Q: What does r²SCAN + Landauer transport give for the Σ97 (5 5 12)[1-10] symmetric tilt grain boundary in bcc Ta (remark: this method missed its lab check; may depend on the cell's size)?
A: The specific resistance is 0.650 fΩ m², the mean electron reflectivity is 53.0 % and the Landauer G/A is 0.8150 ×10¹⁵ S/m².